DFT results

La2Cu2O5 (space group Pbam), (010) surface plane, O termination above La by DFT (r2SCAN) => outer atoms move out from slab middle (O) -0.11 Å
SrCaPdAl (space group R3m) by r2SCAN+rVV10 => volume 31.6 Å³/atom